Calculated properties

10^19 cm⁻³ P-doped ZnTe from growth at 1000 °C and anion share 0.3
functional: HSE (33% exact exchange) defect and phase energies in mass action
supersaturation Δμ: -0.284 eV

Cu2O doped to 10^18.5 cm⁻³ with lithium and grown at 750 °C in 10^0 bar of hydrogen with the anion chemical potential a fraction 1 of the way from the anion-poor to the anion-rich limit
functional: VASP (PBEsol with hybrid band edges)
remark: hydrogen from H2 or its compound with the anion, whichever gives it the lower chemical potential
supersaturation Δμ: -0.433 eV